Computed values

compound	system	functional	remark	result
polar o-phase (Pca21) Hf0.5Zr0.5O2 (100) film with 6 layers of metal ions and vacuum on both sides	polar axis c, Hf and Zr in alternate planes, 1×2 cell, bare, doped with 1 Ta for Hf and 1 N for O per 51 Å² cell, dopants in the outermost cation layer at the face with the lower vacuum level before doping	r2SCAN+rVV10	not checked against measurements; the doped film is only metastable	mean change on doping in the bond vectors of cation layer 1 (counted from the face with the higher vacuum level before doping) 0.00 Å; mean change on doping in the bond vectors of cation layer 2 (counted from the face with the higher vacuum level before doping) 0.01 Å; mean change on doping in the bond vectors of cation layer 3 (counted from the face with the higher vacuum level before doping) 0.01 Å; mean change on doping in the bond vectors of cation layer 4 (counted from the face with the higher vacuum level before doping) 0.03 Å; mean change on doping in the bond vectors of cation layer 5 (counted from the face with the higher vacuum level before doping) 0.07 Å; mean change on doping in the bond vectors of cation layer 6 (counted from the face with the higher vacuum level before doping) 0.10 Å
anatase TiO2 (101) (bulk I41/amd, free-standing slab, 6 cation layers)	1 Al_Ti and 1 H_i in a bare 2×1 cell of 39 Å², dopants in the first subsurface cation layer	r2SCAN+rVV10	not checked against measurements	mean change on doping in the bond vectors of cation layer 1 (counted from the face near the dopants) 0.08 Å; mean change on doping in the bond vectors of cation layer 2 (counted from the face near the dopants) 0.11 Å; mean change on doping in the bond vectors of cation layer 3 (counted from the face near the dopants) 0.06 Å; mean change on doping in the bond vectors of cation layer 4 (counted from the face near the dopants) 0.03 Å; mean change on doping in the bond vectors of cation layer 5 (counted from the face near the dopants) 0.01 Å; mean change on doping in the bond vectors of cation layer 6 (counted from the face near the dopants) 0.01 Å